First-principles data

MACE-MPA-0 (machine-learned potential) run on NiHfSi₂ (Pmn2₁, #31), ε_[100] = +0.75%, uniaxial finished: energy relative to the unstrained cell = 0.403 meV/atom, uniaxial stress, positive in tension = 1.191 GPa
DFT-PBE run on CuGdSb₂ (P4/nmm, #129), biaxial ε_∥ = -0.5%, (100) plane finished: lattice constant c = 9.898 Å, density = 8.300 g/cm³, mean distance to the nearest neighbour = 2.899 Å, shortest distance from Gd to its first shell of neighbours = 3.190 Å, longest distance from Gd to its first shell of neighbours = 3.303 Å, strain normal to the (100) plane = 0.439 %